First-principles data

With r2SCAN ΔSCF on r2SCAN+rVV10 geometries, we obtain for a C atom (bonded to 3 H and C; one of 2 alike) of intact adsorbed iPrOH on bare anatase TiO2(101) (coverage 0.86 per nm²) (remark: not checked against measurements) a C 1s CLS referenced to C bonded to 3 H and C in the free iPrOH molecule, mean of 2 such atoms of -0.34 eV, an initial-state part of the C 1s shift (relative to C bonded to 3 H and C in gaseous iPrOH, a mean over 2 such atoms) of 0.78 eV and a final-state (screening) part of the C 1s shift (relative to C bonded to 3 H and C in gaseous iPrOH, a mean over 2 such atoms) of -1.12 eV.
Calculations on a C atom (bonded to 1 C at 1.56 Å and 3 Si at 1.92 to 1.95 Å; 1.7 Å from the defect's centre; 5.5 Å into the 4H-SiC from the interface) at a Si vacancy (charge +1; spin moment 1 μB; 6.8 Å into the 4H-SiC from the interface) in a stack of SiO2-covered 4H-SiC(11-20) with r2SCAN ΔSCF on HSE06 geometries (remark: atoms' shifts narrowly missed their lab check; one small model of the interface; the mean of any spin-split line; atoms move off their sites) yield a defect-induced shift in the C 1s binding energy of the same atom of 1.09 eV.
Calculations on a C atom (bonded to 2 H, O and C; C-O 1.40 Å, C-C 1.52 Å) of intact adsorbed Ti(OEt)4 on surface-hydroxylated (0001) α-Al2O3 (areal density of bridging OH = 15.3 nm⁻²) (coverage 0.73 per nm²) with PBEsol ΔSCF on r2SCAN+rVV10 geometries (remark: not checked against measurements) yield a core-level C 1s binding-energy shift (relative to C bonded to 2 H, O and C in gaseous Ti(OEt)4) of -0.20 eV.
Calculations on a C atom (in C4H10Ga; bonded to 3 H and C; C-C 1.54 Å) of the adsorbed product of the step O-H* + GaEt3 → O-GaEt2* + C2H6 on hydroxylated β-Ga2O3(010), with 5.8 terminal OH and 5.8 bridging OH per nm² (coverage 0.73 per nm²) with PBEsol ΔSCF on r2SCAN+rVV10 geometries (remark: not checked against measurements; the product may have lower forms) yield a carbon 1s core-electron binding energy shift (ΔCEBE) relative to the C site bonded to 3 H and one C in gaseous Ga(C2H5)3 of -0.86 eV.
Calculations on a C atom (in C2H6N; bonded to 3 H and N; C-N 1.45 Å; one of 2 alike) of the adsorbed product of the step Hf(NMe2)3* → Hf(NMe2)2* + NMe2* (earlier: Hf(NMe2)4 dissociates at its bond to NMe2) on InGaZnO4 (amorphous, bare surface) (coverage 0.86 per nm²) with r2SCAN ΔSCF on r2SCAN+rVV10 geometries (remark: not checked against measurements; one small patch, and a learned potential made the glass; the product may have lower forms) yield a C 1s binding-energy shift relative to gas-phase Hf(NMe2)4 (C bonded to 3 H and N), averaged over 8 atoms of this kind of 0.03 eV, a ground-state (initial-state) contribution to the C 1s binding-energy shift relative to C bonded to 3 H and N in gaseous Hf(NMe2)4, averaged over 8 such atoms of 0.93 eV and a C 1s core-level shift, final-state (screening) term, referenced to the average over 8 C bound to 3 H and N in gaseous TDMAH of -0.90 eV.
With r2SCAN ΔSCF on r2SCAN+rVV10 geometries, we obtain for a C atom (in C5H5MgO3; bonded to H and 2 C; C-C 1.36 to 1.46 Å) of the adsorbed product of the step O-Mg(C5H5)* + O3 → O-Mg(C5H5O3)* (earlier: MgCp2 binds at O-H and loses Cp as CpH) on OH-terminated MgO(111) with a bridging OH density of 13.1 nm⁻² (coverage 1.09 per nm²) (remark: not checked against measurements; the product may have lower forms) a ΔBE(C 1s) vs. C bonded to H, 2 C and Mg in MgCp2(g) of -2.16 eV, a ΔE_IS(C 1s) vs. C bonded to H, 2 C and Mg in gaseous MgCp2 of -1.41 eV and a CLS_FS of C 1s with respect to C bonded to H, 2 C and Mg in gaseous MgCp2 of -0.75 eV.
Calculations on a complex of interstitial O and a Mg dopant on a Si site (O(i)–Mg(Si)) in 4H-SiC [No. 186] (4H polytype, charge -2, on the Si site with 4 C at 1.88 to 1.89 Å and the C site with 4 Si at 1.88 to 1.90 Å, atom: C with 1 O at 1.42 Å, 2 Si at 1.76 Å and 1 Mg at 2.18 Å, 1.4 Å from the defect) with PBEsol ΔSCF on r2SCAN geometries (remark: such values missed their lab check) yield a C 1s binding energy shift with respect to the corresponding site in the pristine bulk of -1.02 eV and a C 1s core-level binding energy shift relative to the average over C sites in the perfect crystal of -1.05 eV.
With HSE06 ΔSCF on r2SCAN+rVV10 geometries, we obtain for a C atom (in C12H29N3Ta; bonded to 2 H, N and C; one of 4 alike) of the adsorbed product of the step O-H* + Ta(NtBu)(NEt2)3 → O-Ta(NtBu)(NEt2)2* + HNEt2 on amorphous Ta2O5 with 4.7 OH per nm² (coverage 0.79 per nm²) (remark: not checked against measurements; one small patch, and a learned potential made the glass; the surface is metastable, as it has a lower form; the product may have lower forms) a core-level C 1s binding-energy shift (relative to C bonded to 2 H, N and C in gaseous Ta(NtBu)(NEt2)3, a mean over 6 such atoms) of -1.34 eV.
With r2SCAN ΔSCF on r2SCAN+rVV10 geometries, we obtain for a C atom (in C5H7NiO2; bonded to H and 2 C) of the adsorbed product of the step O-H* + Ni(acac)2 → O-Ni(acac)* + Hacac on α-cristobalite SiO2(101) with 4.9 Q³ silanols/nm² (coverage 0.61 per nm²) (remark: not checked against measurements; the product may have lower forms) a core-level C 1s binding-energy shift (relative to C bonded to H and 2 C in gaseous Ni(acac)2) of 0.56 eV, an initial-state part of the C 1s shift (relative to C bonded to H and 2 C in gaseous Ni(acac)2) of 0.94 eV and a final-state (screening) part of the C 1s shift (relative to C bonded to H and 2 C in gaseous Ni(acac)2) of -0.38 eV.
Calculations on a C atom (bonded to 3 H, and to 2 Mo of the surface) of intact adsorbed AlHMe2 on bare Mo(110) (coverage 0.89 per nm²) with RPBE ΔSCF on r2SCAN+rVV10 geometries (remark: not checked against measurements; partly dissociated, with a bond stretched by over 18%; at best metastable, as a reacted form is lower) yield a core-level C 1s binding-energy shift (relative to C bonded to 3 H and Al in gaseous AlHMe2, after adding the adsorbate-free surface's work function) of -1.09 eV.
Calculations on a C atom (bonded to 5 Ti at 2.04 to 2.10 Å; 2.1 Å from the defect's centre; 1.9 Å into the electrode from the electrode's outer plane) at a Ti vacancy (in the electrode's outer plane) in a stack of Ti3AlC(001)/amorphous HfO2/Ti3AlC(001) with PBEsol ΔSCF on r2SCAN geometries (remark: atoms' shifts narrowly missed their lab check; one small model of the interface; the stack's own moments are left out) yield a defect-induced shift in the C 1s binding energy of the same atom of -0.33 eV, a C 1s initial-state shift referenced to the same atom without the defect of -0.18 eV and a final-state contribution to the C 1s core-level shift relative to the same atom without the defect of -0.15 eV.
With r2SCAN ΔSCF on r2SCAN+rVV10 geometries, we obtain for a C atom (in C4H13N2OSn; bonded to 3 H and N; one of 4 alike) of the adsorbed product of the step O-Sn(NMe2)3* + H2O → O-Sn(NMe2)2(OH)* + HNMe2 (earlier: Sn(NMe2)4 binds at O-H and loses NMe2 as HNMe2) on hydroxylated wurtzite ZnO(0001), with 5.6 bridging OH per nm² (coverage 0.92 per nm²) (remark: not checked against measurements; the slab has an unscreened polarization field; the product may have lower forms) a ΔE_B(C 1s) vs. gas-phase Sn[N(CH3)2]4 (C bonded to 3 H and N) of -2.24 eV, an initial-state term of the carbon 1s core-level shift (CLS), taking carbon bonded to 3 H and N in an isolated Sn[N(CH₃)₂]₄ molecule as zero of -1.43 eV and a screening part of the carbon 1s chemical shift, ref. C bound to 3 H and N in gaseous TDMASn of -0.81 eV.